DFT results

Ru(EtCp)2 adsorbed on amorphous Al2O3 with 7.2 F per nm², adsorbed as the whole molecule, 0.45 per square nanometre by r2SCAN+rVV10 (remark: one small patch, and a learned potential made the glass; the surface is metastable, as it has a lower form) -> total Bader charge summed over the adsorbate atoms, net of nuclear charge 0.08 e, vacuum-level change caused by the adsorbate -0.73 eV
amorphous In-Zn oxide (In:Zn = 1:2), Zn atom (bonded to 4 O at 1.90 to 2.09 Å), defect-free, quenched sample 6 by DFT (r2SCAN) (remark: such values missed their lab check; a learned potential made the glass) -> ⁶⁷Zn quadrupole coupling constant (C_Q) 26.0 MHz, EFG tensor asymmetry 0.44
4H-SiC (space group P6₃mc) in which Cd replaces 2.78% of the C atoms (1.3×10²¹ cm⁻³), ordered neutral h-site dopants, 4 Si neighbors, undoped-host lattice (r2SCAN), site sym. 3m, w/o SOC by DFT (r2SCAN) (remark: not checked against measurements) -> computed band gap of the pristine host 2.605 eV
NbAs (I41md), free-standing 2.95 nm thick (001) film, 20 atomic layers, unlike faces with the top one Nb-terminated, with 8.3 O atoms/nm² adsorbed in an ordered layer on the top face, 300 K, current along the less conductive in-plane <100> axis by PBEsol on rescaled r2SCAN geometries (remark: not checked against measurements) -> ballistic electrical conductance per unit width with a rigid -0.2 eV shift of the Fermi level 10.4 G₀/nm, ballistic electrical conductance per unit width with a rigid -0.1 eV shift of the Fermi level 8.27 G₀/nm, ballistic electrical conductance per unit width with a rigid +0.1 eV shift of the Fermi level 6.70 G₀/nm, ballistic electrical conductance per unit width with a rigid +0.2 eV shift of the Fermi level 9.52 G₀/nm